Simulation summary

According to DFT-PBEsol, the band of the antisymmetric Si-N stretch of NH bonded to two Si (mixed with the bend of NH bonded to two Si; one mode per cell) on amorphous Si3N4 with 4.3 F and 4.3 NH per nm² (1.2 nm² supercell) (remark: one small patch, and a learned potential made the glass) has an average length of the stretching bonds of 1.693 Å.
According to ωB97M-V//r2SCAN+rVV10 with a CCSD(T) cluster correction, the reaction AsH3(g) + H* → AsH2* + H2(g) (exchange with a surface group; the two bonds swap partners) at a surface Si atom that is rebonded to a step on H-passivated Si(001)-(2×1) with rebonded SB step edges (surface cell area 4.73 nm²) (remark: not checked against measurements) has an energy of adsorption before reaction, with negative values for bound states of -0.31 eV, a net reaction energy including product desorption, from separated reactants to separated products of -0.38 eV, an energy of the adsorbed products relative to the separated reactants, before desorption of -0.44 eV and a desorption energy of the gaseous product of 0.07 eV.
At the HSE06 on r2SCAN+rVV10 geometries level, a substrate-free film of 5 cation planes cut parallel to (110) from a halite-type ZnO crystal (Fm-3m) (unpassivated) (remark: not checked against measurements; unsure, as the film's gap is nearly or fully closed in r2SCAN+rVV10) shows a γ_surf (mean of both faces) of 1.7 J/m^2 and a total energy minus that of bulk wurtzite (B4, P63mc) of 797.2 meV per cation.
According to HISS, a Si dangling bond (backed by three O) with added F near the interface of SiO2 on the polar faces of 4H-SiC (4.6 Å into the amorphous SiO2 from interface 1, the Si face, (0001), of 4H-SiC against SiO2) (remark: one site in one model; the site was built around H, so may be tight; a lower structure may be missing; not checked against measurements) has an energy of the passivation reaction with atoms taken from or returned to F2 molecules, for a Fermi level in the middle of the 4H-SiC band gap (negative when exothermic) of -5.82 eV and a passivation reaction energy (negative if exothermic) from HF, releasing 1/2 H2 (Fermi level at mid-gap of 4H-SiC) of -2.78 eV.
At the DFT-r2SCAN level, V_Ga-mediated Si_Ga diffusion in gallium nitride (path: the lowest for long-range travel within one plane, charge -2) (remark: a rival form or path lies close; not checked against measurements) shows a migration volume (positive if pressure raises the barrier) of -4.4 Å³, a strain derivative of the migration barrier for biaxial strain in the (001) plane (tensile positive) of 59 meV/%, a smallest signed change in migration barrier per unit tensile strain over all orientations, uniaxial stress along [100] of -30 meV/% and a maximum strain derivative of the migration barrier over orientations, uniaxial stress along [100] (tensile strain positive) of 120 meV/%.
According to RPBE-D3//r2SCAN+rVV10, TaCl5 adsorbed on a bare Cu2O(111) slab (undissociated, 0.81 molecules/nm²) (remark: not checked against measurements; distant slab atoms move, so it may depend on the cell's size; the surface is metastable, as it has a lower form) has a ΔE_ads (negative means binding) of -3.00 eV.
At the DFT-HSE06 level, Ni_Al in ScAl7N8 [Cm, monoclinic] (ordered compound, not a random alloy, Wyckoff site 2a, 4 × N at d_avg = 1.91 Å) (remark: less sure for a partly filled d or f shell; the host's gap may be too narrow; this method missed its lab check) shows a (+/0) thermodynamic transition level above the valence band edge of 0.32 eV, a donor ionization energy (+/0) of 5.05 eV, an acceptor ionization energy (0/-) of 2.05 eV, a (0/-) thermodynamic transition level below the conduction band edge of 3.33 eV, a (-/2-) thermodynamic transition level above the valence band edge of 4.49 eV and a (-/2-) thermodynamic transition level below the conduction band edge of 0.89 eV.
According to PBE0-D3(BJ)//ωB97X-D3(BJ), the gas-phase dissociative ionization e⁻ + NsBu2 → CH3CH2CH(CH3)N + CH3CHCH2CH3⁺ + 2 e⁻ (parent molecule: di-sec-butylaminyl radical) (remark: not checked against measurements) has a 0 K thermochemical limit for the reaction of 10.25 eV.
According to DFT-HSE06, the interstitial O2 molecule in In2O3 (amorphous) (relative to O2 gas with E_F at the conduction band minimum, for a void-adjacent site whose q = 0 configuration is triplet O2 with neither O metal-bound) (remark: a learned potential made the glass; not checked against measurements, and a related check on crystals missed; without dispersion; one site in one model) has a formation energy of the defect in the 0 charge state of 0.89 eV, a formation energy of the defect in the -1 charge state of 0.56 eV and a formation energy of the defect in the -2 charge state of 0.83 eV.
According to DFT-r2SCAN, an O atom (bonded to 3 In; 2.78 Å from the defect) at interstitial H (charge -1; as H on metal; nearest metals In at 1.8 Å, In at 1.8 Å, In at 3.2 Å, In at 3.3 Å and In at 3.5 Å) in In-Ga-Zn oxide (amorphous, 10:1:1 metal atomic ratio) (remark: not checked against measurements; a learned potential made the glass; usually not the lowest form at this charge; includes a lasting rearrangement of the glass; without the cell's charged background, about 0.2 eV higher per unit of positive charge; with the core hole its sign may differ) has an O 1s XPS binding energy shift (initial-state approximation) referenced to the mean of all O sites in the defect-free film of -0.73 eV and an initial-state O 1s core-level binding energy shift relative to the same atom in the defect-free structure of -0.50 eV.
At the HSE06 on r2SCAN+rVV10 geometries level, zinc blende GaN doped with 8.33% Sc on the cation sites (zero stress, one Ga44Sc4N48 special quasirandom structure (SQS)) (remark: not checked against measurements) shows an energy relative to the wurtzite phase of 27.8 meV per formula unit.
According to B2GP-PLYP-D3(BJ)//ωB97X-D3(BJ), the gas-phase dissociative electron attachment e⁻ + Ga(iPr)3 → Ga(iPr)2⁻ + iPr (remark: not checked against measurements) has a 0 K thermochemical limit for the reaction of 1.69 eV.